Calculated properties

Formula & Symmetry & Theory & Result \\
\hline
ScTiO3 & Pm-3m, #221 & WC & density of states within about 0.2 eV of the Fermi energy 0.547 states/eV per atom \\
9R Li & R-3m, #166 & DFT-HSE06 & density of states within about 0.2 eV of the Fermi energy 0.402 states/eV per atom; Fermi velocity averaged over the Fermi surface 9.390 10⁵ m/s; energy relative to bcc -5.96 meV atom⁻¹ \\